Calculated properties

In experiments on HfCo3 (C15, Fd-3m), the saturation moment per atom is 0.09 μB. We ran DFT-r2SCAN on HfCo3 (space group Pm-3m) and found that its highest magnetic moment on any atom is 1.21 Bohr magnetons, its saturation magnetisation μ_0M_s is 0.64 T, its spin polarization ratio at the Fermi energy (absolute value) is 94 % and its energy gain of the FM state over the most stable alternative spin configuration is 60 meV per magnetic atom.
We ran DFT-r2SCAN on KNi2Te2 (space group I4/mmm) (remark: the magnetic order is undecided) and found that its highest magnetic moment on any atom is 0.66 Bohr magnetons, its saturation magnetisation μ_0M_s is 0.00 T, its spin polarization ratio at the Fermi energy (absolute value) is 0.0 % and its energy gain of the FM state over the most stable alternative spin configuration is -1 meV per magnetic atom.
We ran r²SCAN+rVV10 on Cs3Mn2GeCl9 (space group P63/mmc) and found that its highest magnetic moment on any atom is 4.38 Bohr magnetons, its saturation magnetisation μ_0M_s is 0.00 T and its energy gain of the FM state over the most stable alternative spin configuration is -21 meV per magnetic atom.
We ran DFT-r2SCAN on Lu3Y2In3 (space group Cmcm) and found that its highest magnetic moment on any atom is 0.09 Bohr magnetons, its saturation magnetisation μ_0M_s is 0.04 T, its spin polarization ratio at the Fermi energy (absolute value) is 37 % and its energy gain of the FM state over the most stable alternative spin configuration is 6.4 meV per magnetic atom.
When Cu2NiSiO5 (space group C2/m) is calculated with r²SCAN+U (remark: the magnetic order is undecided), the highest magnetic moment on any atom is 1.71 Bohr magnetons and the saturation magnetisation μ_0M_s is 0.23 T.
When Fe3Al (Fm-3m) is measured, the ordered moment is 1.46 μB (for Fe, Fe II site, average). When Fe3Al (phase not stated) is measured, the saturation magnetisation is 1.4 T (13 wt% Al). When L12 triiron aluminide is calculated with DFT-r2SCAN, the highest magnetic moment on any atom is 2.58 Bohr magnetons, the saturation magnetisation μ_0M_s is 1.74 T, the spin polarization ratio at the Fermi energy (absolute value) is 47 % and the energy gain of the FM state over the most stable alternative spin configuration is 136 meV per magnetic atom.
When NaLi2CoF6 (space group P1, triclinic) is calculated with r²SCAN+U, the highest magnetic moment on any atom is 3.12 Bohr magnetons, the saturation magnetisation μ_0M_s is 0.00 T and the energy gain of the FM state over the most stable alternative spin configuration is -1.5 meV per magnetic atom.
We ran DFT-r2SCAN on CaMnAs2 (space group Imm2, orthorhombic) and found that its highest magnetic moment on any atom is 3.83 Bohr magnetons and its saturation magnetisation μ_0M_s is 0.00 T.
When Mn2PdH (space group I-4m2) is calculated with DFT-r2SCAN (remark: the magnetic order is undecided), the highest magnetic moment on any atom is 3.24 Bohr magnetons, the saturation magnetisation μ_0M_s is 1.98 T, the spin polarization ratio at the Fermi energy (absolute value) is 36 % and the energy gain of the FM state over the most stable alternative spin configuration is 2 meV per magnetic atom.
When KBaHg2Sn2 (space group P-3m1, trigonal) is calculated with DFT-r2SCAN (remark: the magnetic order is undecided), the highest magnetic moment on any atom is 0.09 Bohr magnetons, the saturation magnetisation μ_0M_s is 0.04 T, the spin polarization ratio at the Fermi energy (absolute value) is 62 % and the energy gain of the FM state over the most stable alternative spin configuration is 3 meV per magnetic atom.
We ran DFT-r2SCAN on Li2MnP2 (space group P-3m1) and found that its highest magnetic moment on any atom is 3.35 Bohr magnetons, its saturation magnetisation μ_0M_s is 0.47 T, its spin polarization ratio at the Fermi energy (absolute value) is 79 % and its energy gain of the FM state over the most stable alternative spin configuration is 16 meV per magnetic atom.
When umangite (Cu3Se2) is calculated with r²SCAN+rVV10 (remark: the magnetic order is undecided), the highest magnetic moment on any atom is 0.11 Bohr magnetons, the saturation magnetisation μ_0M_s is 0.07 T, the spin polarization ratio at the Fermi energy (absolute value) is 21 % and the energy gain of the FM state over the most stable alternative spin configuration is 1 meV per magnetic atom.